Computed values

* Sc3SeS2 in Immm: r2SCAN interband contribution to ε_2 at 0.5 eV 75, interband contribution to ε_2 at 0.75 eV 25, interband contribution to ε_2 at 1 eV 9.2, interband contribution to ε_2 at 1.25 eV 5.3, interband contribution to ε_2 at 1.5 eV 3.5, interband contribution to ε_2 at 2 eV 2.5
* Ti3Rh3Ge2Si in P-62m: r2SCAN interband contribution to ε_2 at 0.5 eV 47, interband contribution to ε_2 at 0.75 eV 31, interband contribution to ε_2 at 1 eV 29, interband contribution to ε_2 at 1.25 eV 27, interband contribution to ε_2 at 1.5 eV 27, interband contribution to ε_2 at 2 eV 22
* Mg3AuZn2 in P4/mmm: r2SCAN interband contribution to ε_2 at 0.5 eV 96, interband contribution to ε_2 at 0.75 eV 86, interband contribution to ε_2 at 1 eV 67, interband contribution to ε_2 at 1.25 eV 41, interband contribution to ε_2 at 1.5 eV 24, interband contribution to ε_2 at 2 eV 11
* BaCuBiAs in P4/nmm: r2SCAN+rVV10 interband contribution to ε_2 at 0.5 eV 26, interband contribution to ε_2 at 0.75 eV 8.8, interband contribution to ε_2 at 1 eV 3.3, interband contribution to ε_2 at 1.25 eV 1.4, interband contribution to ε_2 at 1.5 eV 1.1, interband contribution to ε_2 at 2 eV 2.2
* Sc2Ir2O7 in Fd-3m: r2SCAN interband contribution to ε_2 at 3 eV 0.89, interband contribution to ε_2 at 5 eV 3.6
* BaVN3 in Cmcm: r2SCAN interband contribution to ε_2 at 0.5 eV 3.7, interband contribution to ε_2 at 0.75 eV 4.5, interband contribution to ε_2 at 1 eV 6.4, interband contribution to ε_2 at 1.25 eV 8.3, interband contribution to ε_2 at 1.5 eV 12, interband contribution to ε_2 at 2 eV 15
* PtCuSb in Cmce: r2SCAN interband contribution to ε_2 at 0.5 eV 75, interband contribution to ε_2 at 0.75 eV 71, interband contribution to ε_2 at 1 eV 54, interband contribution to ε_2 at 1.25 eV 42, interband contribution to ε_2 at 1.5 eV 29, interband contribution to ε_2 at 2 eV 17
* TiNb3C2As2 in P3m1: r2SCAN interband contribution to ε_2 at 0.5 eV 34, interband contribution to ε_2 at 0.75 eV 28, interband contribution to ε_2 at 1 eV 34, interband contribution to ε_2 at 1.25 eV 33, interband contribution to ε_2 at 1.5 eV 30, interband contribution to ε_2 at 2 eV 21